DFT results

With DFT (r2SCAN), we obtain for cubic platinum zinc germanide PtZnGe (F4̄3m) a L* (CIELAB colour) of 87, a color coordinate a* of -1, a b* (CIELAB color) of 37 and a C* (CIELAB color) of 37.